MgSnO2 (space group P4mm) | PBEsol+D3 | mean electron mass 0.47 electron masses
InSbNP (space group P3m1), +1% biaxial strain in the (0001) plane | PBE+D4 (remark: doubtful: the gap is so narrow that the bands may be crossed or inverted) | calculated smallest direct gap 0.280 eV
monoclinic Y2GeSiO7 (space group Cm), constrained to the La2GeSiO7 lattice | MACE-MPA-0+D3(BJ) (machine-learned potential) | shear modulus (Hill average) 48.05 GPa | Young's modulus (Hill average) 121.2 GPa
triclinic Ge2Sb2Te5 (space group P-1), P-1 chemical order, 50% hetero-pairs | DFT-PBEsol | density 6.344 g/cm³ | mean distance to the nearest neighbour 2.873 Å | lattice constant a 7.336 Å | lattice constant b 7.340 Å | lattice constant c 11.20 Å [measured: Ge2Sb2Te5 (trigonal, P-3m1): density = 6.441 g/cm³ (X-ray density)]
InOF (space group Fddd), +1.5% biaxial strain in the (010) plane | HSE06@PBE | calculated band gap 2.69 eV
cubic ordered Mg0.5Cd0.5 (space group Fd-3m), constrained to the LiCd lattice | DFT-r2SCAN | density of states within about 0.2 eV of the Fermi level 0.309 states/eV per atom | mean Fermi velocity 10.93 10⁵ m/s
monoclinic TiSiO4 (space group C2), -1% equibiaxial strain in (010) | WC (remark: doubtful) | hole mass (harmonic mean over directions) 2.101 m_e
tetragonal TaZrPb2O6 (space group P4/mmm) | r²SCAN+rVV10 (remark: doubtful: it includes the strain energy of another functional's geometry) | energy of formation -2.53 eV per atom